compound  case  theory  remark  Fermi level above the 4H-SiC VBM at which charge states +2 and 0 have equal formation energy [eV]
C_i near the SiO₂/4H-SiC(1-100) interface  defect bonded to 1 O and 1 Si at q = +2 and to 1 O and 2 Si at q = -2, located in amorphous SiO₂ 5.1 Å from interface 2  DFT (r2SCAN)  one site in one model; includes a wider rearrangement of the stack; the defect moves or rebonds away from this site; not converged with the cell's size; the same calculation in HSE06 missed its lab check  0.72